Computed values

At the HSE06+D3 level, AlGa$_{3}$I$_{4}$S$_{4}$ in Cm shows a lattice constant a of 10.44 Å, a lattice constant b of 7.629 Å, a lattice constant c of 9.168 Å, a density of 3.968 g/cm³, a mean distance to the nearest neighbour of 2.357 Å and a β of the conventional cell of 90.21 °.
According to mTASK, C$_{2}$HgN$_{2}$Se$_{2}$ in P2$_{1}$/c (-3% [010] uniaxial strain) has a calculated smallest direct gap of 3.233 eV.
According to LDA, Ir$_{4}$Mg$_{3}$Nb in I4/mmm (remark: doubtful: it includes the strain energy of another functional's geometry) has an energy relative to the P4/mmm order of 25.07 meV/atom.
At the r2SCAN level, KS in P6$_{3}$/mmc (initial structure: NiAs type) shows a density of states within about 0.2 eV of the Fermi level of 1.166 states/eV per atom, a mean Fermi velocity of 2.717 10⁵ m/s and an energy relative to the P-62m structure of 641.6 meV/atom.
According to PBEsol, Ag$_{5}$AlPd$_{3}$ in Imm2 ((010) in-plane biaxial strain of +1.2%) has a volume of 16 Å³ per atom.
At the PBEsol level, O$_{7}$PRh$_{3}$ in R3m (remark: doubtful: the average over energy may be far from the value at the Fermi level itself, and can even change the other way) shows a density of states within about 0.4 eV of the Fermi level of 0.518 states/eV per atom.
At the r2SCAN level, Mn$_{2}$Ni$_{3}$Zn in P$\bar{3}$m1 shows a density of 8.039 g/cm³, a mean distance to the nearest neighbour of 2.491 Å, a lattice constant a of 4.090 Å, a lattice constant c of 10.02 Å and a mean distance from the Ni site to its first shell of neighbours of 2.634 Å.
At the HSE06 level, Ag$_{2}$BiO$_{4}$Sb in C2 shows a calculated band gap of 2.1 eV.
At the ωB97X level, BiI$_{6}$KMg in P312 shows a calculated band gap of 7.5 eV.
According to r2SCAN, AuGaTe2 in I-42d has an elastic constant C44 of 28.23 GPa, a Poisson's ratio (Hill average) of 0.325, a longitudinal speed of sound in a polycrystal of 3.383 km/s, a transverse speed of sound in a polycrystal of 1.721 km/s and an elastic Debye temperature of 184.8 K.
At the r2SCAN+SOC level, Pb$_{4}$SSe$_{2}$Te in R3m (ordering with R3m symmetry, 10% of pairs unlike) (remark: doubtful: it includes the strain energy of another functional's geometry) shows an energy relative to the R3m order with 20% unlike pairs of 0.473 meV/atom.
At the AM05 level, Ti7W6 in R-3m shows a calculated band gap of 0.0 eV.